Computed values

Formula	Space group	Functional	Bulk elastic modulus [GPa]	experiment
rhombohedral ZnAl2Si4P2S	#160	r²SCAN	88	-
monoclinic Gd3BiTi4O14	#4	r2SCAN+U	161	-
orthorhombic CsNa2Ge2Cl7	#42	r²SCAN	15	-
orthorhombic yttrium antimonide (YSb)	#63	PBEsol	65	YSb (Fm-3m): bulk modulus = 58 GPa
trigonal MgAl2BiSbTe	#156	r2SCAN+rVV10	47	-
monoclinic BeB2S4	#7	r²SCAN	89	-
tetragonal Ag3Sn	#139	r2SCAN+rVV10	95	-
Li2TiS3	Fddd	r²SCAN	56	-
ZnNb4Se8	F-43m	r2SCAN+rVV10	80	-
monoclinic cadmium metasilicate	-	r2SCAN+rVV10	123	-
rhombohedral Pd3TeO6	#148	r²SCAN	175	-
cubic LiTi3Pd2O	#227	r²SCAN	152	-
orthorhombic ScSbS3	#62	r2SCAN+rVV10	13	-
Ag3AuIn2Ga2Te8	P2	r2SCAN+rVV10	49	-
tetragonal Ag2Sn2Ge3P6	#121	r²SCAN	54	-
K4NaCaNi6O12	P1	r2SCAN+U	62	-